Ca$_{2}$IrAgN (space group P4/mmm, No. 123) was studied in r²SCAN, where its Bader partial charge averaged over Ca sites equals 1.40 e, its Bader partial charge averaged over Ir sites equals -0.43 e, its Bader partial charge averaged over Ag sites equals -0.99 e and its Bader partial charge averaged over N sites equals -1.38 e.
YMg$_{5}$Ag (space group Cmcm, No. 63) was studied in r²SCAN, where its elastic constant C$_{44}$ equals 20.4 GPa, its elastic constant C$_{55}$ equals 48.0 GPa and its elastic constant C$_{66}$ equals 32.7 GPa.
Within r²SCAN, ordered Ta$_{0.5}$Nb$_{0.5}$Ga (space group Pmc2$_{1}$, No. 26) is found to have an elastic constant C$_{11}$ of 287 GPa, an elastic constant C$_{12}$ of 98.4 GPa, an elastic constant C$_{13}$ of 150 GPa, an elastic constant C$_{22}$ of 324 GPa, an elastic constant C$_{23}$ of 110 GPa and an elastic constant C$_{33}$ of 261 GPa.
Within r²SCAN, Sc$_{6}$Fe$_{2}$Ir (space group Immm, No. 71) is found to have a highest spin moment in any atom-centred sphere of 2.24 Bohr magnetons.
Within r²SCAN, BaNb$_{3}$O$_{7}$N (space group Cm, No. 8) is found to have a hole effective mass along the c axis of 1.4 m_0 and a hole mass along the a-axis of 18 m_0.
Within r2SCAN+rVV10, Mg$_{2}$In$_{2}$Bi (space group P$\bar{1}$, No. 2) is found to have a magnitude of the In quadrupole coupling constant of 127 MHz, a highest ν$_{NQR}$(In) of 21.2 MHz, a principal EFG component V$_{zz}$ at the Bi site of 35.8 ×10²¹ V/m², a Bi quadrupolar asymmetry parameter η$_{Q}$ of 0.25, a magnitude of the Bi quadrupole coupling constant of 365 MHz and a highest ν$_{NQR}$(Bi) of 60.6 MHz.
Ta2V3Si (space group P63/mmc) was studied in r²SCAN, where its CIE 1976 lightness equals 81, its CIE a* equals 3, its b* equals 1 and its CIELAB chroma C* equals 3.
La$_{3}$ScSn$_{2}$ (space group Immm, No. 71) was studied in r²SCAN, where its net magnetic moment μ equals 0.37 μ_B/atom.
Ca2Zn3Al6 (space group P-62m) was studied in r²SCAN, where its distance between the nearest zinc and aluminum atoms equals 2.51 Å and its distance between the nearest calcium and zinc atoms equals 3.21 Å.
Within r²SCAN, Mg$_{2}$Ru$_{2}$Sn (space group P4/mbm, No. 127) is found to have a number of electrons in occupied 4d states per Ru atom of 7.8, a centroid of the occupied Ru 4d PDOS (E$_{F}$ = 0) of -2.09 eV, a number of electrons in occupied 5s states per Sn atom of 1.4, a centroid of the occupied Sn 5s PDOS (E$_{F}$ = 0) of -8.12 eV, a number of electrons in occupied 5p states per Sn atom of 3.0 and a centroid of the occupied Sn 5p PDOS (E$_{F}$ = 0) of -3.41 eV.
Within r2SCAN+U, Mn$_{3}$Fe$_{2}$Sb(PO$_{4}$)$_{6}$ (space group P1, No. 1) is found to have a formation energy relative to the convex hull of 67 meV atom⁻¹, a calculated density of 3.62 g/cc and an E$_{form}$ (SOC) of -2.204 eV atom⁻¹.
Within r²SCAN, Sc4C2BiP (space group P-6m2) is found to have a ħω_p of 4.28 eV, an rms Fermi velocity ⟨v_F²⟩^(1/2) of 8.58 ×10⁵ m/s, a resistivity–mean free path product (ρλ) of 25.2 ×10⁻¹⁶ Ω m², a minimum unscreened plasma frequency of 0.08 eV, a largest intraband plasma frequency of 5.24 eV and a ρ$_{0λ}$ along the best axis of 16.8 ×10⁻¹⁶ Ω m².
CoMn$_{2}$FeN$_{4}$ (space group I$\bar{4}$, No. 82) was studied in r²SCAN, where its distance between the nearest manganese and nitrogen atoms equals 1.86 Å, its distance between the nearest cobalt and nitrogen atoms equals 1.93 Å and its distance between the nearest iron and nitrogen atoms equals 1.94 Å.
Within r²SCAN, V$_{6}$Ga$_{5}$ (space group P6$_{3}$/mmc, No. 194) is found to have a density of states at the Fermi level of 0.52 per eV per atom.
NaScBr3 (space group P-1) was studied in r2SCAN+rVV10 shifted to the HSE06 gap, where its 589 nm refractive index along an indicatrix axis inclined at 14° to b equals 1.62, its index of refraction at 589 nm along a principal axis tilted 28° from a equals 1.96 and its principal index of refraction at λ = 589 nm with vibration direction 42° from c equals 3.02.
SrHBr$_{3}$ (space group Pna2$_{1}$, No. 33) was studied in r2SCAN+rVV10, where its number of electrons in occupied 1s states per H atom equals 0.6, its occupied H 1s band center relative to the valence band maximum equals -5.21 eV, its number of electrons in occupied 4p states per Br atom equals 5.6 and its occupied Br 4p band center relative to the valence band maximum equals -1.41 eV.